harmonic transition-state theory on RPBE//rev-vdW-DF2 gives dissociation of adsorbed Ru(cyclo[CCHCHCHCH])(C$_{2}$H$_{5}$)(CO)$_{2}$ into Ru(C$_{2}$H$_{5}$)(CO)$_{2}$* and cyclo[CCHCHCHCH]* on Ru(10$\bar{1}$1) a log10 of the site-normalized backward rate constant in s⁻¹ at unit coverages, 300 °C of 8.2.

harmonic transition-state theory on RPBE//rev-vdW-DF2 predicts that the reaction SiH3Cl* → SiH2Cl* + H* on Co/Si-terminated CoSi(100) precovered with 1.9 (Cp) per nm² (1.56 nm² cell) has a log10 of the site-normalized backward rate constant in s⁻¹ at unit coverages, 300 °C of 8.4 and a log10 of the reactive sticking coefficient at 300 °C, neglecting site blocking by the layer of -0.5.

harmonic transition-state theory on optB88-vdW//rev-vdW-DF2 gives BHBr$_{2}$* → BBr$_{2}$* + H* on Mo(111) (remark: the same calculation in rev-vdW-DF2 missed its lab check on barriers; only an estimate, as no saddle converged; further bonds break past the saddle) a log10 of the site-normalized backward rate constant in s⁻¹ at unit coverages, 300 °C of 9.9.

harmonic transition-state theory on RPBE//rev-vdW-DF2 predicts that cyclo[CH$_{2}$CH$_{2}$CH$_{2}$CH$_{2}$CH$_{2}$CH$_{2}$]* → cyclo[CH$_{2}$CH$_{2}$CH$_{2}$CH$_{2}$CH$_{2}$CH]* + H* on Rh(100) has a log10 of the site-normalized backward rate constant in s⁻¹ at unit coverages, 300 °C of 9.5 and a reactive sticking coefficient at 300 °C (log10) of -10.9.